{"compound": "Ni3FeS4", "space_group": "P-43m, no. 215", "method": "HSE", "calculated bandgap [eV]": 0.00}
{"compound": "CsSrGaSe3", "space_group": "Cmcm", "method": "r²SCAN+rVV10", "calculated bandgap [eV]": 1.55}
{"compound": "WCrSi4", "space_group": "C2/m, no. 12", "method": "r²SCAN", "calculated bandgap [eV]": 0.00}
{"compound": "C2H10Cl2N2O", "space_group": "P21/c", "method": "HSE", "calculated bandgap [eV]": 6.95}